Computed values

| Formula | Space group | Case | Theory | Remark | Result |
|---|---|---|---|---|---|
| SiH₂I₂(ads) → SiHI₂(ads) + H(ads) on Ti₅Si₃(0001) with mixed Si/Ti termination | - | - | rev-vdW-DF2 | this method missed its lab check; the program warned about an electronic state; an adsorbate has partly split; the barrier may be too low, as DFT didn't follow the whole path; it probably has a faster way to split | reaction barrier measured from the adsorbed reactant 0.44 eV |
| reaction H2O2* → 2 OH* on Ir(111) precovered with 2.5 Me-amd per nm² | - | 1.61 nm² cell, Me-amd: N,N'-dimethylacetamidinate | harmonic transition-state theory on optB88-vdW//rev-vdW-DF2 | the same calculation in rev-vdW-DF2 missed its lab check on clean surfaces' barriers; any barrier to entering the layer is left out | decadic logarithm of the reactive sticking coefficient at 300 °C in the absence of blocking by the layer 0.0 |
| free-standing (010) slab of polar orthorhombic (Pca21) Hf₀.₅Zr₀.₅O₂ with 6 cation layers | - | polar axis c, Hf and Zr in alternate planes, 2×1 cell, bare, doped with 1 Ge for Hf per 53 Å² cell, dopants in the outermost cation layer | one-shot HSE06 on r²SCAN+rVV10 orbitals and geometries | not checked against measurements | Ge dissolution energy from rutile-phase GeO₂, with monoclinic HfO₂ as by-product -0.399 eV per Ge |
| first transition state in the aqueous cleavage of the Ga-O bond of Ga(OH)2(H2O)-OGa(OH)2(H2O) (a cluster model of Ga2O3) by two HF | - | 3 further explicit waters, etchant at 1 mol/L, its parts already together, a path on which the metal first binds the new group; at this point: Ga-F forms | B3LYP-D4/C-PCM | - | entering group–reaction centre–leaving group angle 79 deg |
| a-InGaZnO₄ (cooling rate 3 K/ps) | - | O atom (neighbours Zn at 1.94 Å (which has 4 O), Zn at 2.03 Å (4 O), Zn at 2.11 Å (4 O), In at 2.13 Å (6 O); 3.46 Å from the defect) at an O vacancy (charge +2; the missing O was bonded to 2 In and 2 Zn; nearest metals Zn at 2.1 Å, In at 2.2 Å, In at 2.3 Å, Zn at 2.5 Å and Ga at 2.7 Å), spectrum broadened by 1 eV, photon energies calibrated using the experimental ZnO peak | LAK with a full core hole on r²SCAN geometries | such values missed their lab check; a learned potential made the glass; includes a lasting rearrangement of the glass | O K-edge absorption onset at a cross section of 0.25 Mb 531.82 eV; O K-edge XAS intensity-weighted average energy (IWAE, 528–548 eV) 538.33 eV; X-ray absorption peak energy E_p (O K edge, 1st of 3 peaks) 533.7 eV; photon energy of O K-edge absorption peak 2 of 3 536.2 eV; oxygen K-edge NEXAFS peak position (3rd peak out of 3) 543.0 eV |
| solution-phase reaction H₂O₂ + Y(OH)₂(OHf(OH)₃)(H₂O) → Hf(OH)₃(OOH) + Y(OH)₃(H₂O) (H2O solvent) | - | undissociated species, c = 1 mol/L, pure H2O as implicit solvent only | ωB97M-V/SMD//B3LYP-D4 | checked against only a few measurements | G(products) − G(reactants) at 25 °C 8.5 kJ mol⁻¹; electronic energy difference ΔE_el (products minus reactants) 29.6 kJ mol⁻¹ |
| Si₀.₅Ge₀.₅(100)-2×1 with one H saturating the dangling bond of each dimer atom | - | etch step (*Si)2(*SiH)GeH → the surface without it + GeH2(g) (GeH2 leaving, with its neighbour's H), at the Ge that starts bonded to H at 1.54, Si at 2.40, Si at 2.41 and Si at 2.44 Å, whose 2.41 Å bond breaks, whose 2.40 Å bond breaks, whose 2.44 Å bond breaks, 1.22 nm² cell | HSE06-D3(BJ)//r²SCAN+rVV10 | r2SCAN+rVV10 missed its lab check on barriers; for the first to leave a perfect terrace; one random arrangement of the alloy; the products lie above the transition state; the saddle covers only part of the step | kinetic barrier 1.59 eV |
| dissociation of adsorbed SiH₃CH₃ into adsorbed CH₃ and SiH₃ on Si-terminated NbSi₂(101̄2) with 9.1 preadsorbed Cl atoms per nm² | - | in-plane cell area 1.53 nm² | harmonic transition-state theory on rev-vdW-DF2 | this method missed its lab check on clean surfaces' barriers; the surface itself rearranges; an adsorbed state may be short-lived; the layer has a lower arrangement that the search missed; the layer rearranges into a lower form than its reference; the search may have missed a lower arrangement of the layer; may include a further rebuilding of the surface; only an estimate, as no saddle converged | log₁₀ of the forward rate constant k_f (s⁻¹) at 200 °C -4.8; log₁₀ of the forward rate constant k_f (s⁻¹) at 300 °C -2.3; log₁₀ of the forward rate constant k_f (s⁻¹) at 400 °C -0.6 |
| Ge(100)-(2×1), with one H on each dimer atom | - | etch step (*Ge)GeBr3 + Br(g) → *Ge• + GeBr4(g) (Br• breaking the last Ge-Ge back bond; once the site has reacted with 2 HBr), 1.28 nm² cell | RPBE//r²SCAN+rVV10 | r2SCAN+rVV10 missed its lab check on barriers; a barrierless path may exist; its electronic state is in doubt; semilocal DFT tends to lower or remove radicals' barriers; without the halogen atom's spin-orbit coupling | transition-state energy relative to the separated reactants -0.28 eV |
| AlN(10-10), with one NH2 on each top Al and one H on each top N | - | etch step *NH + HF(g) → F (held as an anion, near the surface but with no covalent bond to it) + *NH-H (HF splitting its H-F bond), 0.93 nm² cell | r²SCAN+rVV10 | other bonds change too | zero-point energy correction to the reaction energy relative to the separated reactants 0.09 eV |
| amorphous In-Ga oxide (In:Ga = 1:2) | - | O atom (bonded to 1 In and 2 Ga; 3.44 Å from the defect) at interstitial H (charge -1; as a hydroxyl; nearest metals Ga at 2.4 Å, Ga at 2.5 Å, Ga at 2.5 Å, In at 2.9 Å and Ga at 3.2 Å) | LAK on r²SCAN geometries | such values missed their lab check; a learned potential made the glass; metals trap two of the electrons, and in HSE06 such forms are almost never as stable as charge +1 | C_Q(¹⁷O) 5.80 MHz |
| amorphous mixed oxide of indium, gallium and zinc in the atomic proportions 4:1:1 | - | O atom (bonded to 4 In; 2.88 Å from the defect) at an O vacancy (charge 0; the missing O was bonded to 2 In and 1 Ga; nearest metals Ga at 1.6 Å, In at 1.8 Å, In at 2.5 Å, In at 3.3 Å and In at 3.5 Å) | DFT-r2SCAN | such values missed their lab check; a learned potential made the glass | C_Q(¹⁷O) 1.56 MHz; quadrupolar asymmetry parameter η_Q 0.43 |
| amorphous In-Zn oxide (In:Zn = 2:1) | - | O atom (bonded to 3 In and 1 Zn; 2.31 Å from the defect) at an O vacancy holding two H (charge 0; as two H on metals; the missing O was bonded to 4 In; nearest metals In at 1.9 Å, In at 2.1 Å, In at 2.4 Å, In at 2.6 Å and In at 3.4 Å) | LAK on r²SCAN geometries | such values missed their lab check; a learned potential made the glass | C_Q(¹⁷O) 3.00 MHz |
| regular Si atom (as a self-trapping site) near the interface of HfO2/SiO2 on Si0.75Ge0.25(001) strained to Si | - | 2.4 Å into the amorphous SiO2 from interface 4, the lower (001) face of Si0.75Ge0.25 against SiO2, at a site bonded to 4 O | DFT-HSE06 | one site in one model | total spin moment in charge state 0 0.00 μB |
| H-terminated 4H-SiC(112̄0) | - | reaction AlCH3(g) + H* → AlH(CH3)* (insertion in a surface bond) at a surface Si atom, in-plane supercell area of 1.07 nm² | RPBE//r²SCAN+rVV10 | not checked against measurements | E_ads before reaction (negative = bound) 0.07 eV; reaction energy ΔE_r with respect to the isolated reactants -0.60 eV |
| rhodium (Rh) | Fm3̄m | step edge parallel to [001] between (110) terraces, non-reconstructed (650) vicinal slab, 1 ML step height, 14.7 Å terrace width | r²SCAN+rVV10 on rescaled PBEsol geometries | this method missed its lab check; not converged with the slab's thickness or the k-mesh; run without spin, though a magnetic state lies lower | ledge formation energy per edge repeat unit 296 meV; step formation energy β per unit length 77.9 meV/Å |
| complex of Ni_Mo and a nearby H adatom in unsupported monolayer 2H-MoS₂ | - | - | r²SCAN+rVV10 | such values missed their lab check | trap level E_t − E_v (-/2-) 2.38 eV; trap depth E_c − E_t (-/2-) -0.61 eV; position of the -1/-2 defect transition level relative to E_vac -3.78 eV |
| C_Si near the 4H-SiC(112̄0)/SiO₂ interface | - | Δz = 0.9 Å into 4H-SiC from interface 1 | HISS | one site in one model; the same calculation in HSE06 missed its lab check | thermodynamic transition level ε(+1/0) relative to the 4H-SiC valence band maximum 0.07 eV; thermodynamic transition level ε(0/-1) relative to the 4H-SiC valence band maximum 3.49 eV |
| Cl/ZrN(100) with 9.5 Cl atoms nm⁻² adsorbed on the originally clean surface | - | reaction 1/2 Cl2(g) → Cl(surface), surface area of 0.84 nm² per cell | RPBE//r²SCAN+rVV10 | not checked against measurements | integral reaction energy at this coverage, averaged from zero coverage -2.16 eV; mean reaction energy between 7.2 nm⁻² and this coverage -1.59 eV |
| amorphous Ga-Zn-O with Ga:Zn = 2:1 | - | O atom (of a hydroxyl; neighbours Zn at 2.02 Å (which has 4 O), Zn at 2.11 Å (5 O), Ga at 2.23 Å (4 O); H at 0.967 Å; 0.97 Å from the defect) at interstitial H (charge -1; as a hydroxyl; nearest metals Ga at 2.5 Å, Zn at 2.5 Å, Zn at 2.5 Å, Ga at 3.0 Å and Ga at 3.0 Å) | LAK on r²SCAN geometries | such values missed their lab check; a learned potential made the glass; metals trap two of the electrons; includes a lasting rearrangement of the glass | C_Q(¹⁷O) -7.32 MHz; quadrupolar asymmetry parameter η_Q 0.51 |
| wurtzite zinc oxide | P6₃mc | Rh-for-Zn substitution, charge q = 0, 2S = 3, n_def = 1×10²⁰ cm⁻³ | HSE06 (partly with r²SCAN force constants) + T-matrix and Boltzmann transport | the same calculation in r2SCAN missed its lab check; leaves out scattering by the defect's spin or reorientation; the longest shear waves are probably too slow | average inverse relaxation time for phonon-defect scattering at 0.5 THz 0.033 ns⁻¹; average inverse relaxation time for phonon-defect scattering at 1 THz 0.55 ns⁻¹ |
| beta-Si₃N₄ (0001) surface, 6.0 NH₂/nm² + 6.0 NH/nm² | - | reaction N-SiH(NMe2)2* + NH2 → N-SiH(NH2)(NMe2)* + NMe2 (ligand's substitution by a radical; following N-H* + SiH(NMe2)3 → N-SiH(NMe2)2* + HNMe2; the grafted Si is bonded to one NH of the surface), A = 1.50 nm² per surface cell | RPBE//r²SCAN+rVV10 | not checked against measurements; a barrierless path may exist | transition-state energy relative to the separated reactants 0.34 eV; reverse barrier from the adsorbed products 1.30 eV |
| Ru(0001), with a quarter layer of O in hcp hollows (2×2) | - | N atom (bonded to 2 C and Hf; one of 2 alike) of intact adsorbed HfCp(NMe2)3, coverage 0.99 per nm² | PBEsol ΔSCF on r²SCAN+rVV10 geometries | not checked against measurements; the hole is probably overscreened in this small cell | core-level N 1s binding-energy shift (relative to N bonded to 2 C and Hf in gaseous HfCp(NMe2)3, a mean over 3 such atoms, after adding the adsorbate-free surface's work function) 0.10 eV |
| amorphous mixed oxide of indium, gallium and zinc in the atomic proportions 1:3:2 | - | Ga atom (bonded to 4 O; 3.53 Å from the defect) at an O vacancy (charge 0; the missing O was bonded to 2 Ga and 1 Zn; nearest metals Ga at 1.5 Å, Ga at 1.6 Å, Zn at 1.9 Å, Ga at 3.5 Å and Zn at 3.5 Å) | HSE06 on r²SCAN geometries | such values missed their lab check; a learned potential made the glass | ⁷¹Ga C_Q 18.1 MHz |
| MgO | Fm-3m | N on O's site next to Na on Mg's site, in its lowest form at each charge | DFT-HSE06 | the supercell may bias an open shell's anisotropy; not checked against measurements | (dE_f/dε_∥)_min over orientations, (001) biaxial strain, tension positive, q = +3, E_F = E_VBM -414 meV/%; largest (most positive) strain derivative of the formation energy among defect orientations, (001) biaxial tension, charge state +3, Fermi level at the valence band maximum -297 meV/%; minimum ∂E_form/∂ε over orientations, uniaxial tension along [110] with lateral relaxation, charge state +3, Fermi level at E_v -242 meV/%; max ∂E_form/∂ε for [110] uniaxial stress, tension positive, maximum taken over orientations, charge state q = +3, ε_F = VBM -106 meV/% |
| formation of RhH(CH₂CHCH₂)(SiCl₃)(CO)₂ from Rh(CH₂CHCH₂)(CO)₂ and SiHCl₃ by gas-phase oxidative addition | - | - | ωB97M-V//ωB97X-D3(BJ) | - | Eckart transmission coefficient for the highest-energy transition state at 100 °C 1; Eckart transmission coefficient for the highest-energy transition state at 200 °C 1; Eckart transmission coefficient for the highest-energy transition state at 300 °C 1; Eckart transmission coefficient for the highest-energy transition state at 400 °C 1 |
| near-interface O interstitial in the o-Hf₀.₅Zr₀.₅O₂(100)/a-SiO₂ stack | - | 0.4 Å into the orthorhombic Hf0.5Zr0.5O2 from interface 2, bonded to 1 Hf + 1 Si + 1 Zr at charge +2, bonded to 1 Hf + 1 Si + 1 Zr at charge -2 | HISS | one site in one model; its rebonding leaves an atom further out short of a bond; the defect moves or rebonds away from this site; its depth differs with its charge; the same calculation in HSE06 missed its lab check | spacing of the (q/q−1) and (q+1/q) charge transition levels, U_eff = ε(q/q−1) − ε(q+1/q), at q = +1 0.30 eV |
| monoclinic hafnium oxide | - | complex of a S-for-O substitution and the H interstitial, charge 0, spin 1/2, on the O site with 3 Hf at a mean 2.08 Å, about C1 symmetry, nucleus: Hf with 1 H at 1.98 Å, 6 O at 2.05 to 2.39 Å and 1 S at 2.39 Å, 1.98 Å from the atom with the most spin | r²SCAN on HSE06 geometries | this charge is never the stable one | net spin within the atom's Voronoi cell 0.104 electrons |
| the aqueous cleavage of the Sn-O bond of Sn(OH)F2-OSn(OH)3 (a cluster model of SnO2) by HF2⁻ | - | 3 further explicit waters, etchant at 1 mol/L, a path on which the metal first binds the new group | r²SCAN-D4/SMD//B3LYP-D4 | this method missed its lab check; the metal has fewer neighbors than in many solids, so may react far more easily than its film; the metal may hold too few waters; ωB97M-V's barriers on metals are below measured ones; forms with a further bridge, which can be much lower, were left out | ΔG‡ at 25 °C (maximum rise in G from the reactants or any prior minimum) 78.6 kJ mol⁻¹; common logarithm of the transition-state theory (TST) rate per bond per second in 1 molar etchant at 25 °C -1.0 |
| α-cristobalite SiO₂(101) at a hydroxyl coverage of 4.9 nm⁻² (one OH per silanol Si) | - | reaction O-SiH(NMe2)2* + OH → O-SiH(NMe2)(NMeCH2)* + H2O (hydrogen abstraction by a radical; following O-H* + SiH(NMe2)3 → O-SiH(NMe2)2* + HNMe2; the grafted Si is bonded to one O of the surface), in-plane supercell area of 1.63 nm² | r²SCAN+rVV10 | - | difference in surface-normal dipole per cell, reacted surface without any gaseous product minus the step's starting surface (positive towards the vacuum) -0.19 e Å |
| wurtzite GaN | P63mc | As on N's site next to a vacancy of N, net spin 1 μB at charge 0 and 0 μB at charge -1 | DD-r²SCAN | such barriers missed their lab check, and real ones can be far lower | classical e⁻ capture barrier (CCD curve crossing, q_initial = 0) 0.00 eV; non-radiative electron-capture barrier by Marcus theory, starting from charge state 0 0.00 eV; E_b (Marcus), hole capture, q = -1 1.90 eV |
| Si–N bond cleavage in Si(NH₂)(OH)₂-N(SiH₃)₂ (a silicon nitride cluster model) by OH⁻ with N(CH₃)₄⁺ in aqueous solution | - | 3 additional explicit water molecules, 1 M preassociated etchant, associative pathway | r²SCAN-D4/SMD//B3LYP-D4 | this method missed its lab check; the change with temperature is unreliable; ωB97M-V's Si-N barriers are far below those from measured etch rates | log10 of the per-bond transition state theory rate in s⁻¹ at 80 °C with 1 M preformed etchant complex 3.6 |